First-principles data

[DFT (PBEsol)] Mo3Se3Br [R-3], temperature: 300: 4ph share of the total scattering rate of heat-carrying phonons in a PBEsol phonon BTE calculation at 300 K = 2.3 %, phonon mean free path at 50% cumulative lattice thermal conductivity at 300 K (BTE, PBEsol) = 70.7 nm